Computed values

We ran RPBE on Bi at the bcc Mo Σ5 (310)[001] symmetric tilt GB (area per solute atom of 0.78 nm²) (remark: the same calculation in r2SCAN missed its lab check) and found that its energy change on moving the solute from a substitutional site in bulk Mo to the most stable segregation site is -1.28 eV.